Ni(dmap)2 adsorbed on Al/Ni-terminated NiAl(110) precovered with 1.8 dmap per nm², 1.64 nm² cell, dmap: 1-dimethylamino-2-propoxide by rev-vdW-DF2 (remark: this method missed its lab check on clean surfaces; the search may have missed a lower arrangement of the layer) -> adsorption energy (negative if bound) -0.74 eV
Sn(NMe2)4 adsorbed on hydroxylated bixbyite In2O3(111), with 3.4 bridging OH per nm², coverage 0.56 per nm², intact by ωB97M-V//r²SCAN+rVV10 (remark: not checked against measurements; a bond of the surface opens) -> adsorption energy (negative if bound) -2.25 eV
C₂H₂/CoSi₂(110) with mixed Co/Si termination by rev-vdW-DF2 (remark: this method missed its lab check) -> adsorption energy (negative if bound) -2.65 eV, formation energy (against CH4(g) and H2(g)) 1.85 eV
Ru(CO)4 adsorbed on Ru(0001) precovered with 7.9 NH per nm², 1.02 nm² cell by optB88-vdW//rev-vdW-DF2 (remark: the same calculation in rev-vdW-DF2 missed its lab check on clean surfaces; a ligand is bound by another atom than usual; the layer rearranges into a higher form than its reference, and a lower one may exist) -> adsorption energy (negative if bound) -3.19 eV
Al(CH₃)₃ adsorbed on the (321) face of molybdenum with an existing adlayer of 1.8 acac/nm², 1.67 nm² cell, acac: acetylacetonate by r²SCAN+rVV10//rev-vdW-DF2 (remark: the same calculation in rev-vdW-DF2 missed its lab check on clean surfaces; an adsorbed state may be short-lived; it may split as it lands; the layer has a lower arrangement that the search missed) -> adsorption energy (negative if bound) -2.47 eV
Si₃H₈ adsorbed on (100)-oriented, Co/Si-terminated CoSi after prior adsorption of 3.4 CH₂CHCH₂ per nm², 1.17 nm² cell by rev-vdW-DF2 (remark: this method missed its lab check on clean surfaces; the layer rearranges into a higher form than its reference, and a lower one may exist; it may split as it lands) -> adsorption energy (negative if bound) -1.65 eV
Zn(C₂H₅)₂ adsorbate on Ir(111) predosed with 1.9 hfac per square nanometre, 1.61 nm² cell, hfac: hexafluoroacetylacetonate by rev-vdW-DF2 (remark: this method missed its lab check on clean surfaces) -> adsorption energy (negative if bound) -1.81 eV
GaMe3 adsorbed on Si(111), with one F on each top Si atom, coverage 0.87 per nm², intact by rev-vdW-DF2//r²SCAN+rVV10 (remark: not checked against measurements; an idealized termination) -> adsorption energy (negative if bound) -0.29 eV
Rh(EtCp)(chd) adsorbed on Rh(100), chd: 1,3-cyclohexadiene by RPBE//rev-vdW-DF2 (remark: the same calculation in rev-vdW-DF2 missed its lab check) -> adsorption energy (negative if bound) 0.20 eV, formation energy (against Rh(s), CH4(g) and H2(g)) 15.65 eV
Al(CH₃)₃ adsorbed on (110)-oriented, Al/Rh-terminated RhAl after prior adsorption of 3.0 PF₃ per nm², 1.01 nm² cell by rev-vdW-DF2 (remark: this method missed its lab check on clean surfaces; a bond is so stretched that an adsorbate may be little more than its pieces; an adsorbed state may be short-lived) -> adsorption energy (negative if bound) -1.24 eV, change in adsorption energy from the clean surface (positive if weaker) 0.23 eV
SiH₃Cl adsorbed on Ni/Si-terminated NiSi(111) precovered with 1.9 dmap per nm², 1.54 nm² cell, dmap: 1-dimethylamino-2-propoxide by RPBE//rev-vdW-DF2 (remark: the same calculation in rev-vdW-DF2 missed its lab check on clean surfaces; the layer has a lower arrangement that the search missed) -> adsorption energy (negative if bound) 0.40 eV
PtF6 adsorbed on Si-terminated PtSi(011) (axes b < a < c) precovered with 17.7 Pt per nm², 1.58 nm² cell by rev-vdW-DF2 (remark: this method missed its lab check on clean surfaces) -> adsorption energy (negative if bound) -3.71 eV